Calculations on a neutral Ag vacancy in a sheet of RuAg2Br6 (36-atom cell) with DFT-PBEsol yield a distance between the outermost atomic planes of 2.883 Å, a mean outward relaxation of the nearest neighbours around the defect of 0.021 Å and a maximum change in position of a host atom of 0.058 Å.

With DFT-PBEsol, we obtain for a neutral Mo vacancy (site 1 of 2) in Co3Ru3Mo2 (No. 187) (24-atom cell, from the pure elements) (remark: doubtful: the cells may be in different spin or electronic states, so their differences needn't come from the stated change) a defect formation energy of 3.91 eV.

With DFT-HSE06, we obtain for Te replacing At in LaK2O6At (No. 225) (1 in 4) a net spin magnetization integrated over the cell of 1 μB and a maximum site-projected spin moment of 0.137 μB.

Calculations on a (10-10)-oriented surface of AlCu2Ca (No. 194) (3.6 Å film) with N12 (remark: doubtful: it includes the strain energy of another functional's geometry) yield an E_surf of 1.44 J m-2.

Calculations on Si substituting for Ge in CaAu2GeS2Se2 (C2) (1 in 4) with r²SCAN+D3(BJ) yield an a-axis lattice constant of 10.70 Å, a unit-cell edge length b of 7.014 Å, a c of 6.395 Å, an average bond length at the dopant site (4 nearest neighbors) of 2.225 Å and a relative variation of the volume per atom of -0.558 %.

With r²SCAN+SOC, we obtain for Sb replacing Ir in CuIrCa2N (No. 123) (1 in 6) (remark: doubtful: it includes the strain energy of another functional's geometry) a substitution energy E_sub of 1.65 eV.

With DFT-r2SCAN, we obtain for Al3CoSc2 (No. 194) a volume of 16.5 Å³/atom.

Calculations on C replacing N in SnZr3N (No. 63) (1 in 6) with DFT-PBEsol yield a substitution energy E_sub of 1.82 eV.

With DFT-PBEsol, we obtain for Cd4PdZnPt6Y4 (No. 8) a formation energy from the elements of -0.80 eV atom⁻¹.

Calculations on a neutral Ac vacancy in FeAcNaH6 (No. 156) (54-atom cell, from the pure elements) with PET-OMat-S (machine-learned potential) yield a defect formation energy of 4.38 eV.

With SevenNet-l3i5 (machine-learned potential), we obtain for a neutral N-on-Sc antisite (next to 3 C) in Sc4Ga2CN (P-3m1) (32-atom cell, from the pure elements) a defect formation energy of 4.85 eV.

Calculations on a (110)-oriented surface of HgAg2GeSe2Te2 (No. 42) (6.1 Å film) with DFT-HSE06 (remark: doubtful: the cells may differ in a second way, such as a distortion that only some of them made, so their differences needn't come from the stated change) yield a calculated Eg (direct) of 1.745 eV.

Calculations on O replacing C in AlNb2C MAX phase (1 in 8) with DFT-r2SCAN yield a DOS within ~0.4 eV of EF of 0.361 states/eV per atom.

With DFT-PBEsol, we obtain for In replacing Al in Al3MgCa2 (No. 166) (1 in 24) a DOS within ~0.4 eV of EF of 0.559 states/eV per atom.

Calculations on a (010)-oriented surface of WScO4 (No. 65) (10.4 Å film) with DFT-PBEsol yield an E_vac − EF of 4.27 eV.

Calculations on a neutral Ca vacancy in CaMg2Au2 (P4/mmm) (30-atom cell, from the pure elements) with DFT-HSE06 (remark: doubtful: it includes the strain energy of another functional's geometry) yield a defect formation energy of 2.93 eV.

With DFT-r2SCAN, we obtain for a neutral Ta vacancy in Al4TaHf (No. 216) (24-atom cell) a DOS within ~0.4 eV of EF of 0.490 states/eV per atom.

Calculations on a 2D slab of TiS3 (No. 63) (3 layers) with HSE06+D3 yield an average nearest-neighbor distance of 2.227 Å, a distance between the outermost atomic planes of 23.70 Å and a mean interlayer distance of 9.033 Å.

With DFT-HSE06, we obtain for a film with its surfaces parallel to the (0001) planes of Co3V (about 14 Å thick, with Ru for the outermost Co) a calculated energy band gap of 0.00 eV.

With HISS, we obtain for Ga2AgPd2Sc (No. 164) a DOS within ~0.2 eV of EF of 0.311 states/eV per atom.

With MS-PBEl, we obtain for a (001)-oriented surface of V2CaO6 (No. 15) (5.6 Å film) an IP of 8.29 eV.

Calculations on a neutral Cu vacancy (site 2 of 2) in Cu4AgF8 (No. 12) (26-atom cell) with DFT-PBEsol yield a net spin magnetization integrated over the cell of 5.883 μB and a maximum site-projected spin moment of 0.672 μB.

Calculations on a neutral Al-on-Cu antisite defect in AlCu3 (No. 194) (24-atom cell) with DFT-r2SCAN yield a mean outward relaxation of the nearest neighbours around the defect of 0.019 Å and a maximum change in position of a host atom of 0.088 Å.

Calculations on Ti replacing Y in YSrF5 (No. 15) (1 in 4) with DFT-HSE06 yield a calculated widest DOS gap near the Fermi level EF of 3.866 eV, a calculated highest occupied to lowest unoccupied eigenvalue gap of 3.836 eV, a net spin magnetization integrated over the cell of 1 μB and a maximum site-projected spin moment of 0.828 μB.

With vdW-DF-cx, we obtain for CrV (No. 74) (remark: doubtful: it includes the strain energy of another functional's geometry) a formation energy from the elements of -0.08 eV atom⁻¹.

Calculations on a (10-10)-oriented surface of Cu2Pd6Ge (No. 189) (12.5 Å film) with DFT-PBEsol yield a DOS within ~0.2 eV of EF of 0.508 states/eV per atom.

Calculations on a neutral Zn vacancy (site 2 of 3) in ZnO (No. 160) (24-atom cell) with DFT-PBEsol (remark: doubtful: the moment doesn't fit the electron count, so bands are partly filled on this k-mesh) yield a net spin magnetization integrated over the cell of 1.635 μB and a maximum site-projected spin moment of 0.306 μB.

With DFT (LDA), we obtain for the (001) surface of alpha-cristobalite BeF2 (P41212) (6.6 Å film) a conduction band minimum below the vacuum level of 2.85 eV.

With DFT-r2SCAN, we obtain for a (100)-oriented surface of Ni2Y3Si2 (No. 71) (10.0 Å film) a DOS within ~0.2 eV of EF of 0.797 states/eV per atom.

Calculations on a film with its surfaces parallel to the (110) planes of PdSc (about 9 Å thick, with Hf for the outermost Sc) with DFT-HSE06 yield a DOS within ~0.2 eV of EF of 0.649 states/eV per atom.

Calculations on the (010) surface of In3Se2S2 (C2/m) (9.6 Å film) with DFT-HSE06 yield a calculated energy band gap of 0.00 eV.

Calculations on the (010) surface of BaYCuSe3 (P21/m) (8.2 Å film) with DFT-PBEsol yield a conduction band minimum below the vacuum level of 3.12 eV.